Calculated properties

| compound | symmetry | method | first-neighbor distance r(C–Cl) [Å] |
|---|---|---|---|
| C15H10ClNO4S | P-1 | r²SCAN+rVV10 | 1.73 |